Computed values

According to r2SCAN, a neutral Hf-on-Rh antisite in HfZr2Rh2NiAl3 [Cm] (27-atom cell, from the pure elements) has a defect formation enthalpy ΔH_f of 3.67 eV.
According to r2SCAN+SOC, a neutral scandium-site vacancy (next to 3 Ga and 4 Si) in Ga3 Sc4 Si1 [Pmm2] (32-atom cell, from the pure elements) has a defect formation enthalpy ΔH_f of 3.49 eV.